DFT results

| crystal | symmetry | case | theory | unit-cell edge length a [Å] | lattice parameter c [Å] | average of the 4 shortest interatomic distances from the doping site [Å] | relative variation of the volume per atom [%] |
|---|---|---|---|---|---|---|---|
| chalcopyrite CdGeAs2 | I-42d | In substituting for Cd, 1 in 10 | r²SCAN | 5.984 | 11.39 | 2.667 | 0.977 |